r²SCAN+rVV10 gives Ca2Al(OH)6Br·2H2O [P-1] a ⟨q_Bader⟩(Ca) of 1.63 e, a ⟨q_Bader⟩(Al) of 2.60 e, a ⟨q_Bader⟩(O) of -1.36 e, a ⟨q_Bader⟩(H) of 0.58 e and a ⟨q_Bader⟩(Br) of -0.72 e.
r2SCAN gives RuNi4Sc5 [P4/mmm] a ⟨q_Bader⟩(Sc) of 1.48 e, a ⟨q_Bader⟩(Ni) of -1.44 e and a ⟨q_Bader⟩(Ru) of -1.66 e.
r2SCAN gives Ti3FeAl3Ge2 [P-62m] a ⟨q_Bader⟩(Ti) of 1.27 e, a ⟨q_Bader⟩(Fe) of -3.72 e, a ⟨q_Bader⟩(Al) of 1.55 e and a ⟨q_Bader⟩(Ge) of -2.38 e.
r2SCAN gives SnRhV [F-43m] a ⟨q_Bader⟩(V) of 1.16 e, a ⟨q_Bader⟩(Rh) of -1.41 e and a ⟨q_Bader⟩(Sn) of 0.25 e.
r2SCAN gives InCuPd2 [P4/mmm] a ⟨q_Bader⟩(Pd) of -0.44 e, a ⟨q_Bader⟩(Cu) of 0.13 e and a ⟨q_Bader⟩(In) of 0.74 e.
r²SCAN+rVV10 predicts that C14H21BrO3 [P21] has a ⟨q_Bader⟩(C) of 0.11 e, a ⟨q_Bader⟩(H) of 0.04 e, a ⟨q_Bader⟩(O) of -0.78 e and a ⟨q_Bader⟩(Br) of -0.20 e.
r2SCAN gives Cu3Si [Pmmn] a ⟨q_Bader⟩(Cu) of -0.01 e and a ⟨q_Bader⟩(Si) of 0.03 e.
r2SCAN predicts that ScNb2B4 [Immm] has a ⟨q_Bader⟩(Sc) of 1.57 e, a ⟨q_Bader⟩(Nb) of 1.10 e and a ⟨q_Bader⟩(B) of -0.94 e.
r2SCAN predicts that Ti2Pt2Ag [P4/mbm] has a ⟨q_Bader⟩(Ti) of 1.53 e, a ⟨q_Bader⟩(Pt) of -1.45 e and a ⟨q_Bader⟩(Ag) of -0.16 e.
r²SCAN+U gives TaFeCa2O6 [P21/c] a ⟨q_Bader⟩(Ca) of 1.61 e, a ⟨q_Bader⟩(Fe) of 1.96 e, a ⟨q_Bader⟩(Ta) of 2.98 e and a ⟨q_Bader⟩(O) of -1.36 e.
r2SCAN predicts that In2MgY [P4/mmm] has a ⟨q_Bader⟩(Y) of 1.38 e, a ⟨q_Bader⟩(Mg) of 1.31 e and a ⟨q_Bader⟩(In) of -1.35 e.
r²SCAN+U predicts that Ba3NiIr2O9 [P63/mmc] has a ⟨q_Bader⟩(Ba) of 1.62 e, a ⟨q_Bader⟩(Ni) of 1.43 e, a ⟨q_Bader⟩(Ir) of 1.91 e and a ⟨q_Bader⟩(O) of -1.12 e.
r2SCAN predicts that Nb3Ta2B6 [Cmmm] has a ⟨q_Bader⟩(Ta) of 1.15 e, a ⟨q_Bader⟩(Nb) of 1.20 e and a ⟨q_Bader⟩(B) of -0.99 e.
r2SCAN predicts that TiMnPt2 [Pmmm] has a ⟨q_Bader⟩(Ti) of 1.46 e, a ⟨q_Bader⟩(Mn) of 0.84 e and a ⟨q_Bader⟩(Pt) of -1.15 e.
r2SCAN gives RhAlO2 [P63/mmc] a ⟨q_Bader⟩(Al) of 2.59 e, a ⟨q_Bader⟩(Rh) of 0.49 e and a ⟨q_Bader⟩(O) of -1.54 e.
r²SCAN+rVV10 predicts that RbKMg2P2 [P4mm] has a ⟨q_Bader⟩(Rb) of 0.72 e, a ⟨q_Bader⟩(K) of 0.76 e, a ⟨q_Bader⟩(Mg) of 1.60 e and a ⟨q_Bader⟩(P) of -2.33 e.
r2SCAN gives YP5O14 [C2/c] a ⟨q_Bader⟩(Y) of 2.44 e, a ⟨q_Bader⟩(P) of 3.88 e and a ⟨q_Bader⟩(O) of -1.56 e.
r2SCAN predicts that SnTi4P2S [P-6m2] has a ⟨q_Bader⟩(Ti) of 1.43 e, a ⟨q_Bader⟩(Sn) of -0.89 e, a ⟨q_Bader⟩(P) of -1.74 e and a ⟨q_Bader⟩(S) of -1.34 e.
r2SCAN gives InNi2Lu2 [P4/mbm] a ⟨q_Bader⟩(Lu) of 1.50 e, a ⟨q_Bader⟩(Ni) of -1.17 e and a ⟨q_Bader⟩(In) of -0.66 e.
r2SCAN predicts that PaMgSbO6 [P-31c] has a ⟨q_Bader⟩(Mg) of 1.76 e, a ⟨q_Bader⟩(Pa) of 3.09 e, a ⟨q_Bader⟩(Sb) of 3.08 e and a ⟨q_Bader⟩(O) of -1.32 e.
r²SCAN+rVV10 gives Mo3TlTe3 [P63/m] a ⟨q_Bader⟩(Tl) of 0.52 e, a ⟨q_Bader⟩(Mo) of 0.47 e and a ⟨q_Bader⟩(Te) of -0.64 e.
r²SCAN+rVV10 gives HgTlCsSe2 [P2/c] a ⟨q_Bader⟩(Cs) of 0.80 e, a ⟨q_Bader⟩(Tl) of 0.41 e, a ⟨q_Bader⟩(Hg) of 0.29 e and a ⟨q_Bader⟩(Se) of -0.75 e.
r2SCAN gives Ag2TeO4 [Fddd] a ⟨q_Bader⟩(Ag) of 0.73 e, a ⟨q_Bader⟩(Te) of 3.07 e and a ⟨q_Bader⟩(O) of -1.13 e.
r2SCAN predicts that ScNi2Cu [P4/mmm] has a ⟨q_Bader⟩(Sc) of 1.52 e, a ⟨q_Bader⟩(Ni) of -0.56 e and a ⟨q_Bader⟩(Cu) of -0.39 e.